DFT results

Compound  Case  Method  F_restoring on Si(NH₂) at t = 56.99 fs [eV/Å]  F_restoring on Si(NH₂) at t = 70.96 fs [eV/Å]  F_restoring on Si(NH₂) at t = 85.3 fs [eV/Å]  F_restoring on Si(NH₂) at t = 98.78 fs [eV/Å]
β-Si3N4(0001) with 6.0 NH2 and 6.0 NH per nm²  recoil ejection of Si(NH2) from the surface, kick along the outward normal to the group Si(NH2) as a whole, which has 3 Si-N bonds to the surface and whose Si lies 2.27 Å below the highest atom, 1.50 nm² cell at 0 K, one trajectory after a recoil of 22.62 eV  r²SCAN molecular dynamics  1.64  0.46  0.08  0.02